Calculated properties

DFT (PBEsol) run on GaAlAs2 (Pmn21) finished: computed minimum direct band gap = 1.019 eV
DFT-LDA run on Y₂ScInN₄ (Cmmm, orthorhombic), biaxially strained by -2.4% in the (001) plane finished: computed minimum direct band gap = 0.680 eV
SOGGA11-X run on barium orthosilicate (I4/mmm, tetragonal) finished: computed minimum direct band gap = 6.782 eV
HSE06 hybrid DFT run on Cd3Zn4Se7 (R3m), -2% biaxial strain in the (0001) plane finished: computed minimum direct band gap = 1.664 eV, energy relative to the unstrained structure = 6.759 meV atom⁻¹, ⟨σ_∥⟩ (tension positive) = -2.162 GPa
r²SCAN0 run on SrSnSe₂ (R-3m, rhombohedral) finished: computed minimum direct band gap = 2.381 eV
GW (G0W0@r²SCAN) run on SrScS2Cl (C2/m) finished: computed minimum direct band gap = 4.178 eV
DFT (PBEsol) run on Pb₄SnSTe₄ (R-3m, rhombohedral), biaxially strained by -1% in the (10-10) plane finished: computed minimum direct band gap = 0.311 eV
r²SCANh run on Cs₄BaSr₃Bi₄ (I-42m, tetragonal), biaxially strained by +0.8% in the (001) plane finished: computed minimum direct band gap = 1.505 eV